[SevenNet-0 (machine-learned potential)] monoclinic Pd3Co7Fe2 [#8] (remark: doubtful: it relaxed to a cell whose proportions differ from the given one's by over 8%): lowest zone-center optical phonon frequency (negative if imaginary) = 53.55 cm^-1